DFT results

HSE06 + one-dimensional multiphonon theory run on β-Ga2O3 [C2/m], Nb on Ga's site, on the Ga site with 6 O neighbours at a mean 2.00 Å, net spin 0 μB at charge +2 and 1 μB at charge +1 (remark: from an extrapolated curve; other routes probably dominate; such values missed their lab check badly, and real capture can be far faster) finished: direct nonradiative multiphonon electron capture cross section at T = 300 K, initial charge state +2 = 8.5e-15 cm², direct nonradiative multiphonon electron capture cross section at T = 150 K, initial charge state +2 = 1.8e-14 cm², direct nonradiative multiphonon electron capture cross section at T = 450 K, initial charge state +2 = 5.1e-15 cm², direct multiphonon electron capture coefficient at 300 K for the defect in charge state +2 = 1.9e-07 cm³/s, activation energy of the electron capture cross-section near 300 K, charge state +2 = -0.03 eV
HSE06 on r²SCAN geometries run on a-In-Ga-O (cation ratio In:Ga = 2:1), Ga atom (bonded to 4 O; 3.48 Å from the defect) at an O vacancy (charge 0; the missing O was bonded to 4 In; nearest metals In at 1.7 Å, In at 1.9 Å, In at 2.3 Å, In at 2.4 Å and Ga at 3.5 Å) (remark: such values missed their lab check; a learned potential made the glass; it may ionize in a larger cell; the sign means little, as η is near 1) finished: ⁷¹Ga quadrupolar coupling constant C_Q = -19.8 MHz
HISS run on CdTe (cadmium(II) telluride), substitutional Os on the Cd site, net spin moment: 1 μB for charge +1, 2 μB for charge 0 (remark: the spin is unsure; this method missed its lab check) finished: (+/0) charge transition level above the VBM = 0.89 eV, (+/0) charge transition level below the CBM = 0.96 eV
r²SCAN with HSE06 band edges + a polaron self-interaction correction run on ordered In0.25Al0.75P [P-43m, No. 215], substitutional Zr on the Al site, ordered phase of the alloy (remark: such peaks were too low in GaN; this method missed its lab check on levels) finished: PL band maximum ħω_max for radiative capture of a VBM hole in charge state 0 = 1.44 eV
HSE06 on r²SCAN geometries run on amorphous multicomponent oxide with In, Ga and Zn cations in a mole ratio of 4:2:3, Zn atom (bonded to 4 O; 3.86 Å from the defect) at interstitial H (charge +1; as a hydroxyl; nearest metals In at 2.6 Å, In at 2.7 Å, In at 2.8 Å, In at 2.9 Å and Ga at 3.1 Å) (remark: such values missed their lab check; a learned potential made the glass) finished: ⁶⁷Zn C_Q = 9.4 MHz
DD-RSH-CAM run on tetragonal perovskite barium titanium oxide, substitutional Pt on the Ba site (remark: the perfect host is probably unstable at 0 K) finished: minimum Pt–O interatomic distance in charge state 0 = 2.02 Å, platinum displacement from the lattice site in the 0 charge state = 1.60 Å
PBEsol ΔSCF on r²SCAN+rVV10 geometries run on dimerized Si(100) (2×1) with a monolayer of H, one on each dimer atom, C atom (in C3H8N; bonded to 3 H and N) of the adsorbed product of the step Si-H* + Hf(NEtMe)4 → Si-NEtMe* + HfH(NEtMe)3, adsorbate coverage of 0.85 per nm² (remark: not checked against measurements; the product may have lower forms) finished: carbon 1s core-electron binding-energy shift relative to C bonded to 3 H and N in gaseous Hf(NEtMe)4, averaged over 4 such atoms = -0.60 eV
PBEsol + Landauer transport run on Mn substituting for Al at the Σ5 (310)[001] symmetric tilt grain boundary in θ-CuAl2, with 1.1 solute atoms per square nanometre (remark: the same calculation in r2SCAN missed its lab check on pure metals' clean boundaries; may include another fault beside the boundary; what a magnetic solute adds depends strongly on the functional; may not be converged) finished: solute-induced increase in specific grain boundary resistance = 0.11 fΩ m², AR = 0.557 fΩ m², mean reflection coefficient for electrons = 34.8 %, specific Landauer conductance (per unit area) = 0.6240 ×10¹⁵ S/m²
RPBE run on H diffusion along the Σ3(111)[1-10] symmetric tilt GB in fcc Al (remark: the same calculation in r2SCAN missed its lab check) finished: segregation energy relative to the most stable site in bulk Al (negative = favourable) = -0.04 eV
PBEsol in Quantum ESPRESSO on r²SCAN+rVV10 geometries run on short-circuited NiAl/BaTiO3/NiAl (001) heterostructure with Ni-terminated NiAl and with BaTiO3 in the tetragonal P4mm phase, 17 cation layers, BaO-terminated, CsCl-type NiAl strained to match the film, abrupt interfaces, single domain (remark: the same calculation in HSE06 missed its lab check) finished: electron Schottky barrier height with polarization pointing away from the interface = 0.54 eV, electron barrier height for polarization directed toward the interface = 0.36 eV, E_F − E_V at the interface that the polarisation points away from = 1.28 eV, p-type SBH (polarization into the interface) = 1.46 eV
DFT-PBEsol run on (101) surface of α-cristobalite SiO2 with 4.9 Q³ silanols/nm², band of the torsion of OH bonded to Hf (one mode per cell) at the reacting site before the step Hf-O-H* + AlMe3 → Hf-O-AlMe2* + CH4 (earlier: HfCl4 binds at O-H and loses Cl as HCl, then H2O replaces the grafted group's Cl with OH, releasing HCl (three times)), 1.6 nm² supercell (remark: such values missed their lab check in r2SCAN+rVV10; less sure, as it couples to atoms that were held) finished: harmonic normal-mode frequency = 419 cm⁻¹
RPBE on rescaled r²SCAN geometries run on an extra B atom in amorphous WN, mean over cells, without zero-point energy (remark: not checked against measurements; a most stable site has a host atom moved to another place, and a lower one may have been missed; one hop may have a higher saddle; an unconverged hop may be higher; for H in metallic glasses such barriers are mostly above the measured ones; a learned potential made the glass) finished: E_a,diff = 2.99 eV
ωB97M-V/SMD//B3LYP-D4 run on the aqueous oxidation of the Si-Ge bond of Si(OH)2F-GeH3 (a cluster model of SiGe) by H2O2, 3 further explicit waters, etchant at 1 mol/L, multistep oxidation (remark: this method missed its lab check; ωB97M-V's barriers for Ge and SiGe are far above those from measured etch rates) finished: gas-phase electronic contribution to the activation free energy at 25 °C = -11.7 kJ/mol, solvation contribution to the Gibbs free energy of activation (implicit solvent, 25 °C) = 36.8 kJ/mol, ZPE contribution to ΔG‡ at 25 °C = 3.6 kJ/mol, thermal correction to ΔH‡ at 25 °C (ZPE not included) = -3.6 kJ/mol, entropic contribution (−TΔS‡) to the Gibbs free energy of activation at 25 °C = 60.1 kJ/mol
HSE06 on r²SCAN geometries run on a-Ga-Zn-O (cation ratio Ga:Zn = 1:2), O atom (bonded to 1 Ga and 3 Zn; 3.35 Å from the defect) at interstitial H (charge -1; as a hydroxyl; nearest metals Zn at 2.4 Å, Zn at 2.4 Å, Zn at 2.4 Å, Zn at 2.7 Å and Ga at 2.9 Å) (remark: such values missed their lab check; a learned potential made the glass; it may ionize in a larger cell; metals trap two of the electrons, and in HSE06 such forms are almost never as stable as charge +1; includes a lasting rearrangement of the glass) finished: NQCC C_Q for ¹⁷O = -2.54 MHz
DFT (r2SCAN) run on BAs [F-43m], cleavage on the (110) plane, cut between atomic planes 1.69 Å apart, with B and As outermost on both sides finished: bonds cut per unit area of the cleavage plane = 12.3 per nm², longitudinal elastic constant normal to the plane = 333 GPa
r²SCAN+rVV10 on r²SCAN geometries run on hydroxylated m-HfO2(-111) slab, 2.3 OH nm⁻² terminal and 2.3 OH nm⁻² bridging, after exchanging 4.6 OH per nm² for F, one impact of a neutral 25 eV Ar atom, incident along the surface normal, on a trajectory passing 1.81 Å from the O atom 0.2 Å below the top and 0.91 Å from the O atom 1.0 Å below the top, substrate at 0 K (remark: not checked against measurements; one trajectory, not a mean; too near zero to tell its sign) finished: lasting change in total energy on going from the undisturbed target and free incident particle to the relaxed target plus any departed particles at rest = 0.00 eV
ωB97M-V/SMD//B3LYP-D4 run on the aqueous cleavage of the Si-O bond of Si(CH2OH)(OH)2-OSiH3 (a cluster model of a low-k film or a silane's monolayer) by water (helped by H3PO4), 3 further explicit waters, etchant at 1 mol/L, associative path (remark: this method missed its lab check) finished: relative electronic energy of the pre-reactive complex (separated reactants set to zero) = -60.6 kJ/mol, electronic energy of the adduct intermediate relative to the separated reactants = -4.7 kJ/mol, electronic energy ΔE_el of the second TS (H transfer with rupture of the Si–O bond) referenced to the infinitely separated reactants = 11.2 kJ/mol, electronic energy of the post-reaction complex with respect to the separated reactants = -41.1 kJ/mol
hybrid DFT (HSE06) run on AlN (aluminium nitride), Sc-Zr pair (Sc_Al–Zr_Al), charge-state-specific ground-state geometry (remark: not checked against measurements) finished: relaxation volume in charge state 0 = 17.1 Å3, slope of the defect formation energy versus biaxial strain in the (001) plane (tensile positive) for charge state 0 = -376 meV/%, dE_f/dε for uniaxial stress ∥ [100] (ε > 0 in tension, q = 0, min. over orientations) = -153 meV/%, maximum ∂E_form/∂ε over orientations, uniaxial tension along [100] with lateral relaxation, charge state 0 = -110 meV/%
r²SCAN+rVV10 with HSE06 band edges run on B1 lead monoselenide, substitutional W on the Pb site, best-case growth conditions for incorporation, μ_W = 0 eV and μ_Pb = -0.41 eV with the elemental standard states as zero (remark: not checked against measurements) finished: defect formation energy of the +4 charge state for E_F at the valence band edge = 1.02 eV, defect formation energy of the +3 charge state for E_F at the valence band edge = 1.28 eV, defect formation energy of the +2 charge state for E_F at the valence band edge = 1.54 eV, defect formation energy of the +1 charge state for E_F at the valence band edge = 1.95 eV, defect formation energy with E_F halfway between the VBM and CBM = 2.26 eV
harmonic transition-state theory on RPBE//rev-vdW-DF2 run on the reaction H2O* + Cl* → HCl* + OH* on Al/Ru-terminated RuAl(110) finished: log10 of the forward reaction rate per site in s⁻¹ at unit coverages and 200 °C = 2.4, log10 of the forward reaction rate per site in s⁻¹ at unit coverages and 300 °C = 4.2, log10 of the forward reaction rate per site in s⁻¹ at unit coverages and 400 °C = 5.5, log10(k_rev/s⁻¹) at 300 °C, per site at unit coverages = 10.6
ωB97X-D3(BJ) run on transition state of the gas-phase abstraction Ru(acac)2(CO)2 + CH3 → Ru(CH3C(O)CHC(CH2)O)(acac)(CO)2 + CH4, doublet path; acac: acetylacetonate finished: imag. freq. (abs. value) = 1695 cm⁻¹, net charge of the first reactant fragment from Hirshfeld population analysis = -0.02 e, N_α − N_β on the first reactant fragment = 0.46
r²SCAN on HSE06 geometries run on alpha-Al2O3 [R-3c], Mg on Al's site next to interstitial Cu, charge -1, spin 1/2, about C3 symmetry, nucleus: O with 4 Al at 1.85 to 1.98 Å, 3.39 Å from the atom with the most spin, mean of 3 alike (remark: this charge is never the stable one; in a test radical the isotropic part was over 25% off the all-electron value) finished: ¹⁷O Fermi contact term = -7.33 MHz, electron–nuclear dipolar coupling constant T for ¹⁷O (A∥ = A_iso + 2T) = -0.46 MHz
harmonic transition-state theory on optB88-vdW//rev-vdW-DF2 run on surface reaction SiHBr_ads → SiH_ads + Br_ads on single-crystal Mo(321) (remark: the same calculation in rev-vdW-DF2 missed its lab check on barriers; no saddle, as the path falls straight to the products) finished: 200 °C forward rate constant, log10(k/s⁻¹) = 11.0, log10(k_rev/s⁻¹) at 300 °C, per site at unit coverages = 0.6
DFT (r2SCAN) run on GaSb (gallium(III) antimonide) [F-43m, No. 216], relaxed [100] tensile loading at a fixed hydrostatic pressure of 4 GPa, with the pressurized crystal as the stress and strain reference finished: lateral strain ε_lat normal to the plane containing the load axis and [010] at 1% longitudinal tensile strain = -0.3 %, lateral strain ε_lat normal to the plane containing the load axis and [010] at 2.5% longitudinal tensile strain = -0.8 %, lateral strain ε_lat normal to the plane containing the load axis and [010] at 5% longitudinal tensile strain = -1.6 %, lateral strain ε_lat normal to the plane containing the load axis and [010] at 7.5% longitudinal tensile strain = -2.3 %, lateral strain ε_lat normal to the plane containing the load axis and [010] at 10% longitudinal tensile strain = -2.9 %, lateral strain ε_lat normal to the plane containing the load axis and [010] at 12.5% longitudinal tensile strain = -3.4 %